Ni7W (space group P-6m2)
functional: r2SCAN
unit-cell parameter a: 5.007 Å
cell length c: 4.063 Å